First-principles data

formula; system; functional; remark; result
parallel-oriented BN bilayer during a lateral shift of its top layer from Ab Bc to Ab Ca stacking; strain: +2% biaxial, stacking order: bottom → top, anions: uppercase; HSE06-D3(BJ) on r²SCAN+rVV10 geometries; not checked against measurements; "change in electrostatic potential difference across the slab (vacuum above minus vacuum below) -242.0 mV; switchable 2D polarization (half the absolute change in out-of-plane dipole moment per unit area) 1.071 pC/m"
an antiparallel bilayer of ZrSe2 sliding from AbC AcB to AbC BaC stacking; sites lettered from the bottom, anions in capitals; LDA; "not checked against measurements; rough, as the gap is nearly or fully closed"; "change in electrostatic potential difference across the slab (vacuum above minus vacuum below) -241.9 mV; switchable 2D polarization (half the absolute change in out-of-plane dipole moment per unit area) 1.071 pC/m; sliding energy barrier 11.97 meV per unit cell; interlayer sliding barrier per unit area 1.005 meV/Å²; ideal interlayer shear strength 238 MPa"
an antiparallel bilayer of SnS2 on HfS2 sliding from AbC AcB to AbC BaC stacking; sites lettered from the bottom, anions in capitals, strained to a common lattice; HSE06-D3(BJ) on r²SCAN+rVV10 geometries; not checked against measurements; "change in electrostatic potential difference across the slab (vacuum above minus vacuum below) -33.2 mV; switchable 2D polarization (half the absolute change in out-of-plane dipole moment per unit area) 0.147 pC/m"
antiparallel bilayer of GaSe-type AlTe on InSe sliding from AbbA BaaB to AbbA CbbC stacking; registry given bottom first, anions in caps, strained to a shared lattice constant a; HSE06-D3(BJ) on r²SCAN+rVV10 geometries; not checked against measurements; "change in electrostatic potential difference across the slab (vacuum above minus vacuum below) 0.2 mV; switchable 2D polarization (half the absolute change in out-of-plane dipole moment per unit area) 0.001 pC/m"
bilayer of WSSe (Se-W-S from the bottom) on MoSe2 sliding from AbA BcB to AbA CaC stacking; registry given bottom first, anions in caps, strained to a shared lattice constant a; HSE06-D3(BJ) on r²SCAN+rVV10 geometries; not checked against measurements; "change in electrostatic potential difference across the slab (vacuum above minus vacuum below) 78.2 mV; switchable 2D polarization (half the absolute change in out-of-plane dipole moment per unit area) 0.346 pC/m"
an antiparallel bilayer of PtSe2 sliding from AbC AcB to AbC BaC stacking; under a vertical pressure of 1 GPa, sites lettered from the bottom, anions in capitals; HSE06-D3(BJ) on r²SCAN+rVV10 geometries; not checked against measurements; "change in electrostatic potential difference across the slab (vacuum above minus vacuum below) -210.7 mV; switchable 2D polarization (half the absolute change in out-of-plane dipole moment per unit area) 0.933 pC/m"
sliding α-In2Se3 vdW bilayer (outer cation planes fourfold coordinated, initial stacking AbBcA BaCcB, final stacking AbBcA CbAaC); anion positions in capital letters, lowest atomic plane first; HSE06-D3(BJ) on r²SCAN+rVV10 geometries; "not checked against measurements; a layer's own planes slip at some shifts, so it may keep its form only by symmetry"; "change in electrostatic potential difference across the slab (vacuum above minus vacuum below) -26.5 mV; switchable 2D polarization (half the absolute change in out-of-plane dipole moment per unit area) 0.117 pC/m"
an antiparallel bilayer of SnS2 sliding from AbC AcB to AbC BaC stacking; under a vertical pressure of 2 GPa, sites lettered from the bottom, anions in capitals; HSE06-D3(BJ) on r²SCAN+rVV10 geometries; not checked against measurements; "change in electrostatic potential difference across the slab (vacuum above minus vacuum below) -39.8 mV; switchable 2D polarization (half the absolute change in out-of-plane dipole moment per unit area) 0.176 pC/m"
2L-HfS2 (antiparallel, AbC AcB → AbC BaC sliding); 2 GPa pressure applied perpendicular to the layers, first letter is the lowest site, anion sites in capitals; HSE06-D3(BJ) on r²SCAN+rVV10 geometries; not checked against measurements; "change in electrostatic potential difference across the slab (vacuum above minus vacuum below) -51.4 mV; switchable 2D polarization (half the absolute change in out-of-plane dipole moment per unit area) 0.227 pC/m"
a bilayer of α-In2Se3-type In2S3 (fourfold side down) sliding from AbBcA BcCaB to AbBcA CaAbC stacking; sites lettered from the bottom, anions in capitals; optB86b-vdW; "not checked against measurements; rough, as the gap is nearly or fully closed; a layer's own planes slip at some shifts, so it may keep its form only by symmetry"; "change in electrostatic potential difference across the slab (vacuum above minus vacuum below) 5.5 mV; switchable 2D polarization (half the absolute change in out-of-plane dipole moment per unit area) 0.024 pC/m"
bilayer H-MoTe2 at 0° twist with one layer sliding from the AbA BcB to the AbA CaC configuration; 2 GPa pressure applied perpendicular to the layers, first letter is the lowest site, anion sites in capitals; HSE06-D3(BJ) on r²SCAN+rVV10 geometries; not checked against measurements; "change in electrostatic potential difference across the slab (vacuum above minus vacuum below) 164.1 mV; switchable 2D polarization (half the absolute change in out-of-plane dipole moment per unit area) 0.727 pC/m"
bilayer of H-WSTe (S-W-Te from the bottom) on MoSe2 sliding from AbA BcB to AbA CaC stacking; registry given bottom first, anions in caps, strained to a shared lattice constant a; HSE06-D3(BJ) on r²SCAN+rVV10 geometries; not checked against measurements; "change in electrostatic potential difference across the slab (vacuum above minus vacuum below) 120.6 mV; switchable 2D polarization (half the absolute change in out-of-plane dipole moment per unit area) 0.534 pC/m"